Q: What does ωB97M-V//r2SCAN+rVV10 give for the reaction O-ZrCl3* + H2O → O-ZrCl2(OH)* + HCl (co-reactant's ligand exchange; following O-H* + ZrCl4 → O-ZrCl3* + HCl; the grafted Zr is bonded to one O and one OH of the surface) on hydroxylated α-cristobalite SiO2(101) with 4.9 single silanols per nm² (cell cross-section 1.63 nm² parallel to the surface) (remark: not checked against measurements)?
A: The adsorption energy before reaction (negative if bound) is -0.99 eV, the reaction energy (from the separated reactants to the separated products) is 0.27 eV, the reaction energy (from the separated reactants to the adsorbed products, before desorption) is -0.02 eV and the desorption energy of the gaseous product is 0.29 eV.

Q: What does r2SCAN+rVV10 give for the reaction H2(g) + Cl* → H* + HCl(g) (exchange with a surface group; the two bonds swap partners) at a surface Si atom on Cl-covered Si(001)-2×1, strained by −3.0% in its plane (2.22 nm² cell) (remark: not checked against measurements)?
A: The adsorption energy before reaction (negative if bound) is -0.03 eV, the reaction energy (from the separated reactants to the separated products) is 0.74 eV, the reaction energy (from the separated reactants to the adsorbed products, before desorption) is 0.58 eV and the desorption energy of the gaseous product is 0.16 eV.